Simulation summary

- Sr2CdAlBi4 [I-4m2, #119]: PBE+D4 DOS within ~0.2 eV of EF 0.247 states/eV per atom